Calculated properties

We ran DFT-r2SCAN on Mg$_2$CdHgSe$_4$ (space group Cm) and found that its formation energy is -0.98 eV/atom. We ran r2SCAN+D3(BJ) on Ti4C3S (space group P63/mmc) and found that its formation energy is -1.29 eV/atom. We ran rVV10 on an atomically thin sheet of MgSnO$_2$ (space group Pmm2) (1L nanosheet) and found that its formation energy is -1.86 eV/atom. When an atomically thin sheet of Zr$_3$S$_3$Se$_2$Te (space group Cm) (1L nanosheet) is calculated with DFT (LDA) (remark: doubtful: it includes the strain energy of another functional's geometry), the formation energy is -1.44 eV/atom. When pyrite-type PbO$_2$ is calculated with DFT-r2SCAN, the formation energy is -0.93 eV/atom. Measurements on PbO2 (P42/mnm) find a formation enthalpy of -66.3 kcal/mol (298 K). We ran DFT (LDA) on CoAl$_3$ (space group P4$_2$/mnm) (remark: doubtful: it includes the strain energy of another functional's geometry) and found that its formation energy is -0.45 eV/atom. In the lab, CoAl3 (phase not stated) shows a formation enthalpy of -36.4 kcal/mol (298 K). When ScAl$_5$As$_5$Se (space group P1) is calculated with AM05 (remark: doubtful: it includes the strain energy of another functional's geometry), the formation energy is -0.43 eV/atom. When La$_3$Co$_2$Si$_2$N$_3$ (space group I4/mmm) is calculated with PET-OMat-S (machine-learned potential), the formation energy is -1.17 eV/atom.